rhombohedral Zn₃S₂Te [R3]
functional: SevenNet-0 (machine-learned potential)
E_form: -0.64 eV per atom

beta-Si₃N₄, (0001) surface plane, 4.4 Å thick film
functional: LDA
ionisation energy: 6.25 eV

orthorhombic WMoGeSi₃ [Amm2], (010) surface plane, 9.1 Å thick film
functional: AM05
workfunction: 4.16 eV

Al3InN2As2 [P3m1]
functional: RPBE
remark: doubtful: it includes the strain energy of another functional's geometry
ΔH_mix relative to Al₂NAs (P3m1) and In₂NAs (P3m1): -14.74 meV/atom

monoclinic ordered In₀.₄Ga₀.₆As [Cm], (010) surface plane, 4.1 Å thick film
functional: PBEsol
EA: 3.68 eV

monoclinic ordered Ge₀.₅Si₀.₅O₂ [Pc]
functional: LDA
lattice parameter a: 4.974 Å
lattice parameter b: 5.031 Å
lattice parameter c: 8.527 Å

zircon-type ThGeO₄
functional: rVV10
remark: doubtful: it includes the strain energy of another functional's geometry
E_form: -2.94 eV per atom

monoclinic SnSi₄Ge₂C₃ [Cm]
functional: optB88-vdW
DOS within ~0.4 eV of E_F: 0.097 states/eV per atom
ΔH_mix relative to SnSi₄Ge₅ (Cm) and SnSi₄C₅ (Cm): 278.1 meV/atom